First-principles data

monoclinic ordered Hg0.5Zn0.5S (Cm), uniaxial ε_[010] = +3%, ε⊥ = 0 / GGA-PBEsol / mh* (harmonic average over directions) 0.230 m₀ / ΔE vs. the undeformed cell 5.576 meV/atom / uniaxial stress (tension positive) 2.739 GPa
orthorhombic SiO2 (silicon(IV) oxide) (Ima2), (001) in-plane biaxial strain of +0.5% / revPBE+D3 (remark: doubtful: it relaxed to a cell whose proportions differ from the given one's by over 8%) / mh* (harmonic average over directions) 3.211 m₀ / ΔE vs. the undeformed cell 0.415 meV/atom / mean in-plane stress σ∥ (positive = tensile) 0.818 GPa
orthorhombic TiWO5 (Pmn21), (001) in-plane biaxial strain of -0.8% / GGA-PBE / mh* (harmonic average over directions) 2.474 m₀ / ΔE vs. the undeformed cell 1.198 meV/atom / mean in-plane stress σ∥ (positive = tensile) -1.820 GPa
cubic ordered Al0.75In0.25N (Pm-3m), at 3 GPa / r²SCAN (remark: doubtful) / mh* (harmonic average over directions) 0.414 m₀
trigonal ordered Cd0.5Zn0.5Te (P3m1), (0001) in-plane biaxial strain of +0.75% / mBJ / mh* (harmonic average over directions) 0.376 m₀
trigonal AuCu5Br6 (P3m1) / LDA / mh* (harmonic average over directions) 0.547 m₀
rhombohedral ordered GaP0.2As0.8 (R3m), (0001) in-plane biaxial strain of -1% / GGA-PBE / mh* (harmonic average over directions) 0.078 m₀ / ΔE vs. the undeformed cell 2.382 meV/atom / mean in-plane stress σ∥ (positive = tensile) -1.553 GPa
cubic ordered Cd0.25Zn0.75Se (P-43m), fixed CdZn3S4 cell / GGA-PBEsol / mh* (harmonic average over directions) 0.248 m₀
tetragonal ordered MgS0.5Te0.5 (P4/mmm) / GGA-PBEsol / mh* (harmonic average over directions) 0.350 m₀
orthorhombic In6P5As (Pmm2) / GGA-PBE (remark: doubtful: the gap is so narrow that the bands may be inverted) / mh* (harmonic average over directions) 0.058 m₀
monoclinic MgGeO2 (C2/m), at 10 GPa / rev-vdW-DF2 / mh* (harmonic average over directions) 0.613 m₀
tetragonal PbLaScO4 (I4mm) / GGA-PBEsol / mh* (harmonic average over directions) 0.845 m₀
tetragonal CuAlGeSe4 (I-4), (100) in-plane biaxial strain of +2% / GGA-PBEsol / mh* (harmonic average over directions) 0.268 m₀ / ΔE vs. the undeformed cell 3.481 meV/atom / mean in-plane stress σ∥ (positive = tensile) 1.228 GPa
oldhamite (calcium monosulfide), (001) in-plane biaxial strain of +0.75% / r²SCAN / mh* (harmonic average over directions) 0.530 m₀
orthorhombic Si2GeO6 (C222), (001) in-plane biaxial strain of -2% / r²SCAN (remark: doubtful) / mh* (harmonic average over directions) 2.432 m₀
monoclinic ordered Cd0.2Hg0.2Zn0.6Te (Cm) / GGA-PBEsol / mh* (harmonic average over directions) 0.118 m₀
orthorhombic Pb2BiNbO6 (Amm2), uniaxial strain ε = +1% along [001] / GGA-PBE (remark: doubtful) / mh* (harmonic average over directions) 0.821 m₀
monoclinic ordered Si0.25Ge0.75O2 (C2), (010) in-plane biaxial strain of -2.4% / GGA-PBEsol / mh* (harmonic average over directions) 2.507 m₀ / ΔE vs. the undeformed cell 2.897 meV/atom / mean in-plane stress σ∥ (positive = tensile) -1.027 GPa
monoclinic MnPS3 (manganese thiophosphate) (C2/m), uniaxial strain ε = +1.5% along [010] / r²SCAN (remark: doubtful) / mh* (harmonic average over directions) 1.058 m₀
AlInGa2O6 (P-3m1) / GGA-PBEsol / mh* (harmonic average over directions) 1.626 m₀
orthorhombic W2MoO9 (Cmmm) / revTPSS (remark: doubtful: the gap is so narrow that the bands may be inverted) / mh* (harmonic average over directions) 1.841 m₀
rhombohedral MgZn3SnO6 (R3m), uniaxial strain ε = +1% along [1-100] / GGA-PBE (remark: doubtful: the gap is so narrow that the bands may be inverted) / mh* (harmonic average over directions) 0.458 m₀
orthorhombic ScBa2TaO6 (Amm2) / TPSS (remark: doubtful) / mh* (harmonic average over directions) 1.627 m₀
monoclinic ordered Ge1.5Si1.5N4 (C2), uniaxial ε_[001] = +2.4%, ε⊥ = 0 / GGA-PBE (remark: doubtful) / mh* (harmonic average over directions) 1.362 m₀
RbBe2BO3F2 (R32), -3% uniaxial strain along [0001] / GGA-PBEsol / mh* (harmonic average over directions) 2.635 m₀ / ΔE vs. the undeformed cell 1.220 meV/atom / uniaxial stress (tension positive) -0.948 GPa
monoclinic ordered YTa0.5Nb0.5O4 (P2), at 4 GPa / LDA / mh* (harmonic average over directions) 1.775 m₀
orthorhombic InAl2Sb2As (Imm2) / GGA-PBEsol / mh* (harmonic average over directions) 0.119 m₀
Zr3Se2S4 (P-1), +1% biaxial strain in the (001) plane / PBE+D3(BJ) / mh* (harmonic average over directions) 0.529 m₀ / ΔE vs. the undeformed cell 1.736 meV/atom / mean in-plane stress σ∥ (positive = tensile) 1.437 GPa
Ga4AlP5 (I-4), on the lattice of Ga4AlAs5 / GGA-PBE / mh* (harmonic average over directions) 0.179 m₀
SnPt2S3Se3 (P3m1) / r2SCAN+D3(BJ) / mh* (harmonic average over directions) 1.178 m₀
orthorhombic GeS2 (germanium disulphide) (Ibam), (001) in-plane biaxial strain of -1.2% / r2SCAN+D3(BJ) / mh* (harmonic average over directions) 1.722 m₀ / ΔE vs. the undeformed cell 0.595 meV/atom / mean in-plane stress σ∥ (positive = tensile) -0.320 GPa
Lu2Ge2O5 (P-3m1) / r²SCAN / mh* (harmonic average over directions) 1.597 m₀